Calculated properties

## GaP (gallium monophosphide) [F-43m], zinc on the gallium sublattice at the Ga-core 30° Shockley partial dislocation, Burgers vector 1/6⟨112⟩, line along ⟨110⟩, glide plane (111), core structure: glide set, with its core atoms paired along the line, one defect per 15.4 Å of line
r2SCAN results
remark: not checked against measurements; includes the potential of a charged line, which depends on the cell
(+1/-1) transition level above the bulk valence band maximum for the defect at the dislocation core: 0.90 eV

## SiC [P63mc], F on C's site at the Si core of the Frank partial of vacancy type, 4H polytype, Burgers vector 1/4[0001], line along ⟨11-20⟩, fault plane (0001), lowest core structure found, one defect per 12.3 Å of line
HSE06 on r2SCAN geometries results
remark: not checked against measurements
charge transition level ε(0/-1) in the bulk, relative to the VBM: 3.02 eV

## GaAs [F-43m], Si on As's site at the Ga core of the Frank partial of vacancy type, Burgers vector 1/3⟨111⟩, line along ⟨110⟩, fault plane (111), lowest core structure found, one defect per 16.0 Å of line
HSE06 on r2SCAN geometries results
remark: not checked against measurements; includes the potential of a charged line, which depends on the cell
(+1/0) transition level above the bulk valence band maximum for the defect at the dislocation core: 0.16 eV
(0/-1) transition level above the bulk valence band maximum for the defect at the dislocation core: 0.25 eV